First-principles data

When HfMn3Ti2V6 in #71 is calculated with r²SCAN+rVV10+SOC, the theoretical E_g is 0.00 eV. When O3PdTe in #11 ((001) in-plane biaxial strain of +1%, no out-of-plane cell relaxation) is calculated with GW (G0W0 from r²SCAN), the theoretical E_g is 1.89 eV. We ran r²SCAN+rVV10 on CaHf2O7Zr in #5 (ε_biax = -1% in the (001) plane) and found that its theoretical E_g is 4.99 eV. When ordered BeMgSe1.5Te0.5 in #160 (-2% uniaxial strain parallel to [1-100]) is calculated with DD-RSH-CAM, the theoretical E_g is 2.46 eV. When TaMn4Rh in F-43m is calculated with DFT-HSE06, the theoretical E_g is 0.00 eV. When Mg2Pd3Si in R-3m is calculated with DFT-HSE06, the theoretical E_g is 0.00 eV. We ran DFT-HSE06 on CO2 (carbon dioxide) in #72 and found that its theoretical E_g is 8.31 eV. When α-cristobalite aluminum orthophosphate is calculated with OFR2, the theoretical E_g is 5.60 eV. In experiments on AlPO4 (phase not stated), the optical gap is 8.1 eV. When BaAuSi2Ge in I4mm is calculated with DFT (LDA), the theoretical E_g is 0.00 eV. When zinc blende gallium(III) arsenide ((110) in-plane biaxial strain of +2%, no out-of-plane cell relaxation) is calculated with DFT-HSE06, the theoretical E_g is 0.96 eV. When unstrained GaAs (F-43m) is measured, the band gap is 1.42 eV (300 K). We ran sX-LDA on ordered In0.25Al0.75P0.75Sb0.25 in #156 and found that its theoretical E_g is 0.76 eV. We ran HISS on Mo2W in #129 and found that its theoretical E_g is 0.00 eV. When AgCuPS4 in #82 is calculated with AM05, the theoretical E_g is 0.00 eV. We ran DFT (LDA) on InAl2N3 in I-4m2 (at 20 GPa) and found that its theoretical E_g is 2.14 eV. We ran TASK on CaMgSi2P4 in I-4 and found that its theoretical E_g is 2.19 eV. When BeCaS4Zn2 in #156 is calculated with LC-ωPBE, the theoretical E_g is 8.21 eV.